Calculated properties

| compound | space group | system | method | result |
|---|---|---|---|---|
| AgAu3ZnGa | P21/m | - | r2SCAN meta-GGA | permittivity at 633 nm (ε1) -20; permittivity at 633 nm (ε2) 17 |
| hexagonal Ru5Si3 | No. 193 | - | r2SCAN meta-GGA | electrons per atom (filled shells, Ru 4d) 7.4; band centre from the Fermi level (filled shells, Ru 4d) -3.12 eV; electrons per atom (filled shells, Si 3p) 2.6; band centre from the Fermi level (filled shells, Si 3p) -5.03 eV |
| tetragonal Pd8Mg | No. 139 | - | r2SCAN meta-GGA | absorption of a small sphere in water (400 to 700 nm) 17 μm²/μm³; absorption of a small sphere in water (700 to 1350 nm) 3.5 μm²/μm³ |
| orthorhombic Sn3SbAs4 | No. 65 | - | r2SCAN meta-GGA | elastic constant (C44) 27.4 GPa; elastic constant (C55) 64.1 GPa; elastic constant (C66) 27.5 GPa |
| orthorhombic Hg4AsI5 | No. 64 | - | r2SCAN+rVV10 | hole mass (along b) 0.95 m_e; hole mass (along a) 0.97 m_e; hole mass (along c) 2.8 m_e |
| hexagonal GaNi2Sc | No. 194 | - | r2SCAN meta-GGA | theoretical band gap 0.0 eV |
| Th2Al2C3 | Pnnm | - | r2SCAN meta-GGA | states at the Fermi level 0.060 per eV per atom |
| orthorhombic AlZr3O | No. 63 | - | r2SCAN meta-GGA | states at the Fermi level per eV per atom of its element (Zr 4d) 0.67; states at the Fermi level per eV per atom of its element (Al 3p) 0.18; states at the Fermi level per eV per atom of its element (O 2p) 0.060 |
| rhombohedral SnTa3P6O24 | No. 146 | 119Sn Mössbauer parameters | r2SCAN meta-GGA | isomer shift against CaSnO3 or SnO2 (Sn) -0.37 mm/s; quadrupole splitting (Sn) -0.07 mm/s; field gradient Vzz (Sn) 0.82 ×10²¹ V/m²; field gradient's asymmetry (Sn) 0.00 |
| orthorhombic Al2Sr3Ge3 | No. 63 | - | r2SCAN meta-GGA | energy of formation -0.6 eV/atom |
| tetragonal VTlRb2OF5 | No. 107 | - | r2SCAN+U | hole mass (in the ab plane) 27 m_e |
| ScNbCr4 | F-43m | - | r2SCAN meta-GGA | absorption of a small sphere in water (400 to 700 nm) 10 μm²/μm³; absorption of a small sphere in water (700 to 1350 nm) 3.1 μm²/μm³ |